Computed values

gaseous GaMe2(NEt2), name: (diethylamido)dimethylgallium
functional: PBE0-D3(BJ)//ωB97X-D3(BJ)
first vertical ionization energy: 7.56 eV

gaseous AsCl, name: arsenic monochloride
functional: B2GP-PLYP-D3(BJ)//ωB97X-D3(BJ)
remark: not checked against measurements
first vertical ionization energy: 9.00 eV
ionization energy (adiabatic): 8.91 eV
VEA: 1.08 eV
EA (adiabatic): 1.24 eV
VDE (anion): 1.33 eV

gaseous Rh(CO)3, name: tricarbonylrhodium
functional: CCSD(T)//ωB97X-D3(BJ)
remark: not checked against measurements
first vertical ionization energy: 7.74 eV
ionization energy (adiabatic): 7.40 eV
VEA: 1.76 eV
EA (adiabatic): 2.39 eV
VDE (anion): 3.15 eV

gaseous C2F3Cl, name: chlorotrifluoroethylene
functional: B2GP-PLYP-D3(BJ)//ωB97X-D3(BJ)
first vertical ionization energy: 10.05 eV
ionization energy (adiabatic): 9.58 eV
EA (adiabatic): 0.23 eV

gaseous InMe2(OPh), name: dimethyl(phenoxo)indium
functional: PBE0-D3(BJ)//ωB97X-D3(BJ)
remark: not checked against measurements
first vertical ionization energy: 7.56 eV
ionization energy (adiabatic): 7.04 eV
EA (adiabatic): 0.94 eV
VDE (anion): 1.86 eV

gaseous Sn(OEt), name: ethoxotin
functional: ωB97M-V//ωB97X-D3(BJ)
remark: not checked against measurements
first vertical ionization energy: 6.67 eV
ionization energy (adiabatic): 6.35 eV
VEA: 0.75 eV
EA (adiabatic): 0.91 eV
VDE (anion): 1.00 eV

gaseous tfac, name: the neutral radical of the trifluoroacetylacetonato ligand
functional: ωB97M-V//ωB97X-D3(BJ)
remark: not checked against measurements
first vertical ionization energy: 10.31 eV
ionization energy (adiabatic, cation rearranged): 8.83 eV
VEA: 3.14 eV
VDE (anion): 3.69 eV

gaseous C2H2, name: acetylene
functional: B2GP-PLYP-D3(BJ)//ωB97X-D3(BJ)
first vertical ionization energy: 11.39 eV
ionization energy (adiabatic): 11.25 eV

gaseous Sb(CF3)2, name: bis(trifluoromethyl)antimony
functional: B2GP-PLYP-D3(BJ)//ωB97X-D3(BJ)
remark: not checked against measurements
first vertical ionization energy: 9.40 eV
ionization energy (adiabatic, cation rearranged): 8.57 eV
VEA: 2.25 eV
EA (adiabatic): 2.42 eV
VDE (anion): 2.56 eV

gaseous Rh(MeCp)(cod), name: (1,5-cyclooctadiene)(methylcyclopentadienyl)rhodium
functional: r2SCAN-D4//ωB97X-D3(BJ)
remark: not checked against measurements
first vertical ionization energy: 6.77 eV
ionization energy (adiabatic): 6.38 eV

gaseous triaz, name: the neutral radical of the 1,3-diisopropyltriazenido ligand
functional: PBE0-D3(BJ)//ωB97X-D3(BJ)
remark: not checked against measurements
first vertical ionization energy: 8.15 eV
VEA: 1.12 eV
VDE (anion): 2.19 eV

gaseous PMe2Ph, name: dimethyl(phenyl)phosphine
functional: r2SCAN-D4//ωB97X-D3(BJ)
remark: not checked against measurements
first vertical ionization energy: 7.81 eV
ionization energy (adiabatic): 7.16 eV

gaseous Si(OtBu), name: (tert-butoxo)silicon
functional: ωB97M-V//ωB97X-D3(BJ)
remark: not checked against measurements
first vertical ionization energy: 6.15 eV
ionization energy (adiabatic): 5.68 eV
VEA: 0.14 eV
EA (adiabatic): 0.31 eV
VDE (anion): 0.44 eV

gaseous LaCl3(PH3), name: trichloro(phosphine)lanthanum
functional: B2GP-PLYP-D3(BJ)//ωB97X-D3(BJ)
remark: not checked against measurements
first vertical ionization energy: 10.66 eV
ionization energy (adiabatic): 9.27 eV
VEA: 0.48 eV
EA (adiabatic): 1.01 eV
VDE (anion): 1.35 eV

gaseous SiH(OH)3, name: trihydroxysilane
functional: ωB97M-V//ωB97X-D3(BJ)
remark: not checked against measurements; unsure, as CCSD(T) disagrees
first vertical ionization energy: 11.76 eV

gaseous ZnCl2(NMe3), name: dichloro(trimethylamine)zinc
functional: r2SCAN-D4//ωB97X-D3(BJ)
remark: not checked against measurements
first vertical ionization energy: 9.41 eV
AIE (cation is a loosely bound fragment complex): 8.28 eV
EA (adiabatic): 0.55 eV
VDE (anion): 1.76 eV

gaseous MgCl(OiPr), name: chloro(isopropoxo)magnesium
functional: PBE0-D3(BJ)//ωB97X-D3(BJ)
remark: not checked against measurements
first vertical ionization energy: 9.43 eV
ionization energy (adiabatic): 8.95 eV
VEA: 0.30 eV
EA (adiabatic): 0.86 eV
VDE (anion): 1.71 eV

gaseous Zr(NH2)3(NMe2), name: triamido(dimethylamido)zirconium
functional: ωB97M-V//ωB97X-D3(BJ)
remark: not checked against measurements
first vertical ionization energy: 8.02 eV
ionization energy (adiabatic): 7.10 eV

gaseous AlH(SiMe3), name: hydrido(trimethylsilyl)aluminium
functional: CCSD(T)//ωB97X-D3(BJ)
remark: not checked against measurements
first vertical ionization energy: 6.80 eV
ionization energy (adiabatic): 6.06 eV
EA (adiabatic): 1.31 eV
VDE (anion): 1.68 eV

gaseous ZrF2Cl, name: chlorodifluorozirconium
functional: B2GP-PLYP-D3(BJ)//ωB97X-D3(BJ)
first vertical ionization energy: 8.16 eV

gaseous SiF2(NMe2), name: (dimethylamido)difluorosilicon
functional: ωB97M-V//ωB97X-D3(BJ)
remark: not checked against measurements
first vertical ionization energy: 8.17 eV
ionization energy (adiabatic): 7.01 eV
VEA: 0.96 eV
EA (adiabatic): 1.88 eV
VDE (anion): 2.73 eV

gaseous SO3, name: sulfur trioxide
functional: ωB97M-V//ωB97X-D3(BJ)
first vertical ionization energy: 12.98 eV
EA (adiabatic): 2.20 eV

gaseous EtCOMe, name: 2-butanone
functional: PBE0-D3(BJ)//ωB97X-D3(BJ)
first vertical ionization energy: 9.39 eV
ionization energy (adiabatic): 9.22 eV

gaseous WCp(CO), name: carbonyl(cyclopentadienyl)tungsten
functional: ωB97M-V//ωB97X-D3(BJ)
remark: not checked against measurements; a ground state's spin is unsure
first vertical ionization energy: 7.08 eV
ionization energy (adiabatic): 6.49 eV
VEA: 0.94 eV